Computed values

When the CH2NC adsorbate on Mo(111) is calculated with rev-vdW-DF2, the shortest interfacial C–Mo bond, adsorbate C to surface Mo is 2.15 Å, the shortest interfacial N–Mo bond, adsorbate N to surface Mo is 2.16 Å, the longest carbon-nitrogen bond length in the adsorbate is 1.42 Å and the C-H bond length of the adsorbed species is 1.10 Å. When C2H2(ads) on β-Mo2N(001) (Mo/N-term.) is calculated with rev-vdW-DF2, the shortest interfacial C–Mo bond, adsorbate C to surface Mo is 2.10 Å, the C-H bond length of the adsorbed species is 1.11 Å and the intra-adsorbate C–C bond length is 1.42 Å.